First-principles data

Formula, Symmetry, Case, Functional, Result
Ga2Se2Te, R-3m, on the lattice of Sb2Se2Te, sX-LDA, computed VBM–CBM gap 0.00 eV
RuCu3, "P-6m2, No. 187", -, r²SCAN+SOC, density of states within about 0.2 eV of the Fermi energy 0.723 states/eV per atom